Calculated properties

## ion-pair production in the gas phase (e + PtBr(CO)2 → Pt(CO)2⁺ + Br⁻ + e)
ωB97M-V//ωB97X-D3(BJ) results
remark: not checked against measurements
0 K thermochemical limit for the reaction: 7.09 eV

## cyclo[CH2CH2CH2CH2CH]* + * → cyclo[CH2CH2CH2CHCH]* + H* over Mo(110)
harmonic transition-state theory on optB88-vdW//rev-vdW-DF2 results
remark: the same calculation in rev-vdW-DF2 missed its lab check on barriers
log10(k_f/s⁻¹) at 200 °C: 11.5
log10(k_f/s⁻¹) at 300 °C: 11.7
log10(k_f/s⁻¹) at 400 °C: 11.9
log10 of the backward rate constant in site⁻¹ s⁻¹ at 300 °C and unit coverages: 5.6

## pristine (-111) facet of m-HfO2, Cl atom (bonded to Si, and to Hf of the surface; one of 2 alike) of intact adsorbed SiCl4, adsorbate coverage of 0.76 per nm²
HSE06 ΔSCF on r²SCAN+rVV10 geometries results
remark: not checked against measurements; at best metastable, as a reacted form is lower
Cl 2p3/2 XPS chemical shift referenced to the Cl atom bonded to Si in the free SiCl4 molecule: -2.29 eV

## Ti(cyclo[CCHCHCHCH])Cp adsorbed on N/Ti-terminated TiN(100)
RPBE//rev-vdW-DF2 results
remark: the same calculation in rev-vdW-DF2 missed its lab check
formation energy with Ti(s), CH4(g) and H2(g) as reference states: 12.59 eV